{"compound": "FePd2Ni5", "space_group": "I4/mmm", "system": "(100) surface, 5.5 Å film", "method": "GGA-PBEsol", "net spin moment [μ_B/atom]": 0.90}
{"compound": "SrCu2Al3", "space_group": "Cmcm, orthorhombic", "system": "neutral Cu self-interstitial (Cu_i), 24-atom supercell, elemental reference states", "method": "optPBE-vdW", "remark": "doubtful: it includes the strain energy of another functional's geometry", "formation energy [eV]": 1.53}
{"compound": "ZnInSn (110)", "space_group": "F-43m, cubic", "system": "18.6 Å thick film", "method": "MACE-MPA-0 (machine-learned potential)", "surface formation energy [J m-2]": 0.37}
{"compound": "Ta10CuPd", "space_group": "P-1, triclinic", "method": "PET-OMat-S (machine-learned potential)", "V/N [A^3/atom]": 17.6}
{"compound": "Ti2NiAl", "space_group": "I4/mmm", "system": "(100) surface, 4.1 Å film", "method": "optPBE-vdW", "electron work function [eV]": 4.21}
{"compound": "BaGaAl", "space_group": "P3m1, trigonal", "system": "neutral Ba self-interstitial (Ba_i), 54 atoms per supercell", "method": "r2SCAN meta-GGA", "average DOS within approximately ±0.4 eV of the Fermi level [states/eV per atom]": 0.589}
{"compound": "LaBiO2Te", "space_group": "P2_1/m, monoclinic", "method": "HSE06 hybrid DFT", "density [g cm⁻³]": 7.290, "mean nearest-neighbour distance [Å]": 2.488, "cell parameter a [Å]": 7.251, "b [Å]": 4.153, "cell length c [Å]": 8.066, "conventional unit-cell parameter β [degrees]": 107.9}
{"compound": "FeCoPI", "space_group": "Pmm2", "system": "sheet, 1 layer", "method": "rev-vdW-DF2", "cleavage energy Ecl [J m-2]": 0.60}